crystal & space group & method & result \\
\hline
La3InO6 & Cmc2_1, orthorhombic & r2SCAN meta-GGA & hole eff. mass (c direction) 2.2 m₀; effective mass of holes in the b direction 5.3 m₀; effective mass of holes in the a direction 16 m₀ \\
RbAlBr6 & P1, triclinic & r2SCAN+rVV10 & hole effective mass at 17° from the a* axis 2.5 m₀; m_h* at 12° from [1−11] 7.3 m₀; m_h* at 18° from [011] 9.8 m₀ \\
RbIn(PO4)(OH) & P4_32_12, tetragonal & r2SCAN meta-GGA & basal-plane hole effective mass 25 m₀; hole eff. mass (c direction) 27 m₀ \\
RbPd(SO4)2 & P-1, triclinic & r2SCAN meta-GGA & hole effective mass at 4° from the a axis 2.2 m₀; hole mass m_h at 21° off the b-axis 37 m₀ \\
Tl3VSe2S2 & Fmm2, orthorhombic & r2SCAN+rVV10 & effective mass of holes in the a direction 0.41 m₀; hole eff. mass (c direction) 0.91 m₀; effective mass of holes in the b direction 2.5 m₀ \\
MgMn2WO6 & P2_1/c, monoclinic & r2SCAN+U & hole effective mass at 8° from the a axis 4.1 m₀; m_h* (8° from c*) 5.6 m₀; effective mass of holes in the b direction 7.1 m₀ \\
Li3NiMn3O8 & P-1, triclinic & r2SCAN+U & m_h* (20° from c*) 0.80 m₀; hole effective mass at 7° from the a axis 2.1 m₀; m_h* at 11° from [01−1] 4.8 m₀ \\
YAgF4 & P4/mmm, tetragonal & r2SCAN meta-GGA & basal-plane hole effective mass 27 m₀; hole eff. mass (c direction) 7.3 m₀ \\
SrMoO4 & Cmcm, orthorhombic & r2SCAN meta-GGA & effective mass of holes in the a direction 3.4 m₀; effective mass of holes in the b direction 4.1 m₀; hole eff. mass (c direction) 10 m₀ \\
CsLi2TaSe4 & Ama2 & r2SCAN+rVV10 & effective mass of holes in the b direction 1.1 m₀; effective mass of holes in the a direction 1.1 m₀; hole eff. mass (c direction) 2.0 m₀ \\
NaFeTi3O8 & Cm, monoclinic & r2SCAN+U & effective mass of holes in the b direction 2.5 m₀; hole effective mass at 17° from the a* axis 19 m₀; valence-band hole effective mass at an angle of 17° to c 23 m₀ \\
Li2PbMoCl8 & P-1 & r2SCAN+U+rVV10 & hole eff. mass (c direction) 0.86 m₀; hole effective mass at 18° from the a* axis 4.6 m₀; m_h* at 26° from [110] 6.8 m₀ \\
KScSeS & R3m & r2SCAN meta-GGA & basal-plane hole effective mass 0.48 m₀; hole eff. mass (c direction) 4.6 m₀ \\
HgGa2Br8 & C2/m, monoclinic & r2SCAN+rVV10 & effective mass of holes in the b direction 1.9 m₀; m_h* at 2° from [10−1] 7.0 m₀; m_h* (26° from c*) 9.7 m₀ \\
Rb5AuCl4 & I4/mmm & r2SCAN+rVV10 & basal-plane hole effective mass 0.72 m₀ \\
PbPuRuO6 & P-31c & r2SCAN meta-GGA & basal-plane hole effective mass 5.0 m₀; hole eff. mass (c direction) 3.0 m₀ \\
AlPNCl5 & P-1 & r2SCAN+rVV10 & m_h* at 12° from [1−10] 2.2 m₀; m_h* at 18° from [01−1] 5.2 m₀; m_h* at 13° from [101] 16 m₀ \\
ordered K0.5Na0.5BCl4 & R-3, rhombohedral & r2SCAN+rVV10 & basal-plane hole effective mass 8.3 m₀; hole eff. mass (c direction) 4.6 m₀ \\
Rb2BiNpS4 & P2/m, monoclinic & r2SCAN+rVV10 & effective mass of holes in the b direction 4.3 m₀ \\
Cs4In2S5 & P-1, triclinic & r2SCAN+rVV10 & hole effective mass at 9° from the a axis 4.1 m₀; m_h* (9° from c*) 17 m₀; hole mass m_h at 6° off the b-axis 36 m₀ \\
KCaZnBr5 & C2/c, monoclinic & r2SCAN+rVV10 & m_h* at 5° from [101] 1.4 m₀; effective mass of holes in the b direction 3.9 m₀; m_h* at 10° from [10−1] 5.2 m₀ \\
Ba(H2Se)(SeH)2 & Pmc2_1, orthorhombic & r2SCAN+rVV10 & effective mass of holes in the a direction 2.0 m₀; hole eff. mass (c direction) 2.2 m₀; effective mass of holes in the b direction 5.0 m₀ \\
K3NaP2O7 & C222_1, orthorhombic & r2SCAN meta-GGA & hole eff. mass (c direction) 17 m₀; effective mass of holes in the a direction 31 m₀; effective mass of holes in the b direction 42 m₀ \\
zavaritskite (BiOF) & - & r2SCAN meta-GGA & basal-plane hole effective mass 2.1 m₀; hole eff. mass (c direction) 5.5 m₀ \\